We ran PET-OMat-S (machine-learned potential) on Li4Ge4AsP3 (R3m) and found that its ΔE_f is -0.3 eV/atom.